1. half-Heusler MgNiSb: r²SCAN one-dimensional rms displacement of Mg atoms at 298 K 0.091 Å, one-dimensional rms displacement of Ni atoms at 298 K 0.082 Å, one-dimensional rms displacement of Sb atoms at 298 K 0.073 Å
2. silver chromium zirconium sulfide AgCrZrS<sub>4</sub> [P2/m]: r²SCAN one-dimensional rms displacement of Ag atoms at 298 K 0.171 Å, one-dimensional rms displacement of Cr atoms at 298 K 0.085 Å, one-dimensional rms displacement of Zr atoms at 298 K 0.100 Å, one-dimensional rms displacement of S atoms at 298 K 0.092 Å
3. Cs<sub>3</sub>(B<sub>12</sub>H<sub>12</sub>)I [R-3m]: r²SCAN one-dimensional rms displacement of Cs atoms at 298 K 0.214 Å, one-dimensional rms displacement of B atoms at 298 K 0.157 Å, one-dimensional rms displacement of H atoms at 298 K 0.218 Å, one-dimensional rms displacement of I atoms at 298 K 0.156 Å
4. V3Sb2 [C2/m]: r²SCAN one-dimensional rms displacement of V atoms at 298 K 0.073 Å, one-dimensional rms displacement of Sb atoms at 298 K 0.075 Å
5. gallium vanadium oxide GaVO<sub>3</sub> [Cmcm]: r²SCAN+U one-dimensional rms displacement of Ga atoms at 298 K 0.063 Å, one-dimensional rms displacement of V atoms at 298 K 0.056 Å, one-dimensional rms displacement of O atoms at 298 K 0.069 Å
6. barium manganese uranium sulfide Ba<sub>3</sub>MnUS<sub>6</sub> [R-3c]: r²SCAN+rVV10 one-dimensional rms displacement of Ba atoms at 298 K 0.095 Å, one-dimensional rms displacement of Mn atoms at 298 K 0.103 Å, one-dimensional rms displacement of U atoms at 298 K 0.079 Å, one-dimensional rms displacement of S atoms at 298 K 0.096 Å
7. CuCoAlO4 [P4122]: r²SCAN+U one-dimensional rms displacement of Cu atoms at 298 K 0.057 Å, one-dimensional rms displacement of Co atoms at 298 K 0.065 Å, one-dimensional rms displacement of Al atoms at 298 K 0.060 Å, one-dimensional rms displacement of O atoms at 298 K 0.066 Å
8. K<sub>3</sub>Tm(PO<sub>4</sub>)<sub>2</sub> [P2<sub>1</sub>/m]: r²SCAN one-dimensional rms displacement of K atoms at 298 K 0.111 Å, one-dimensional rms displacement of Tm atoms at 298 K 0.076 Å, one-dimensional rms displacement of P atoms at 298 K 0.072 Å, one-dimensional rms displacement of O atoms at 298 K 0.102 Å
9. La3ZnAlS7 [P63]: r²SCAN one-dimensional rms displacement of La atoms at 298 K 0.092 Å, one-dimensional rms displacement of Zn atoms at 298 K 0.116 Å, one-dimensional rms displacement of Al atoms at 298 K 0.091 Å, one-dimensional rms displacement of S atoms at 298 K 0.097 Å
10. SrAl4 [I4/mmm]: r²SCAN one-dimensional rms displacement of Sr atoms at 298 K 0.101 Å, one-dimensional rms displacement of Al atoms at 298 K 0.103 Å
11. barium lanthanum molybdenum oxide Ba<sub>2</sub>LaMoO<sub>6</sub> [P2<sub>1</sub>/c]: r²SCAN+U one-dimensional rms displacement of Ba atoms at 298 K 0.101 Å, one-dimensional rms displacement of La atoms at 298 K 0.073 Å, one-dimensional rms displacement of Mo atoms at 298 K 0.063 Å, one-dimensional rms displacement of O atoms at 298 K 0.119 Å
12. iron boride Fe<sub>5</sub>B<sub>2</sub> [Cmmm]: r²SCAN one-dimensional rms displacement of Fe atoms at 298 K 0.058 Å, one-dimensional rms displacement of B atoms at 298 K 0.064 Å